Simulation summary

| compound | symmetry | case | method | remark | ²⁷Al isotropic hyperfine coupling constant [MHz] | ²⁷Al anisotropic hyperfine constant b (A∥ = a + 2b) [MHz] |
|---|---|---|---|---|---|---|
| alpha-Al2O3 | R-3c | C on Al's site next to a vacancy of Al, charge -1, spin 1/2, about C1 symmetry, nucleus: Al with 6 O at 1.84 to 1.98 Å, 1.87 Å from the atom with the most spin | r2SCAN on HSE06 geometries | the isotropic part lacks core polarization | -18.0 | 1.03 |
| AlN | - | germanium incorporated on the nitrogen sublattice, charge +2, spin 3/2, about C3v symmetry, nucleus: Al with 4 N at 1.86 to 2.11 Å, 1 Ge at 2.44 Å and 3 Al at 2.61 Å, 2.44 Å from the atom with the most spin | DD-PBE0 on HSE06 geometries | the isotropic part lacks core polarization | -14.1 | 2.99 |